DFT results

crystal; space group; case; functional; conduction-band effective mass [m0]
TiSiO4; C2; -; DFT (PBE); 2.25
Ga2InN3; Cm; (100)-plane biaxial strain: -1%; DFT (PBE); 0.08